DFT results

Compound  Symmetry  Theory  Remark  Energy of mixing ΔE_mix (reference states: NaScAg2Cl6 and NaScCu2Cl6, both in space group R3) [meV/atom]
NaScCuAgCl6  R3  GGA-PBEsol  doubtful: the cell and its end members may not have kept one structure  5.631